Computed values

With r2SCAN+rVV10, we obtain for La6As2TeS3 in C2/m an E_form of -2.2 eV atom⁻¹.
With DFT (r2SCAN), we obtain for BaPtZn2Sn in I4mm a CIE 1976 lightness of 85, an a* value of -4, a CIE b* of 8 and a C*ab of 9.
With r2SCAN+U, we obtain for CsMnGa2(PO4)3·2H2O in C2/c a Bader volume averaged over Cs sites of 34.3 Å3, a Bader volume averaged over Mn sites of 10.3 Å3, a Bader volume averaged over Ga sites of 7.8 Å3, a Bader volume averaged over H sites of 1.8 Å3, a Bader volume averaged over P sites of 2.8 Å3 and a Bader volume averaged over O sites of 15.7 Å3.
Calculations on HfZrCSe in P-6m2 with DFT (r2SCAN) yield an occupied Se 4p band centre relative to EF of -4.93 eV.
Calculations on DyOI in P4/nmm with r2SCAN+rVV10 (remark: 4f levels left out) yield a computed min. direct gap of 4.11 eV, a computed band gap in the presence of spin-orbit coupling of 3.55 eV and a computed SOC-corrected minimum direct gap of 3.77 eV.
Calculations on CuAs2O6 in C2/c with r2SCAN+U yield an EFG Vzz (Cu) of 25.5 ×10²¹ V/m², an asymmetry parameter η of the Cu EFG tensor of 0.13, a Cu quadrupolar coupling constant CQ (absolute value) of 136 MHz, a highest ν_NQR(Cu) of 68.0 MHz, an EFG Vzz (As) of -15.3 ×10²¹ V/m² and an asymmetry parameter η of the As EFG tensor of 0.45.
Calculations on RbLi(NO3)2 in C2/c with DFT (r2SCAN) yield an electron DOS effective mass of 5.5 m₀, a conduction band effective density of states Nc at 300 K of 3.2e+20 cm^-3, an energy offset of the second conduction band from the first of 0.19 eV, an effective hole mass of 34 m₀, a hole DOS mass mdh of 23 m₀ and a VB effective density of states at 300 K of 2.7e+21 cm^-3.
Calculations on Ti4NiN2 in Cmcm with DFT (r2SCAN) yield a minimum titanium–nitrogen bond distance d_min of 2.08 Å and a minimum titanium–nickel bond distance d_min of 2.41 Å.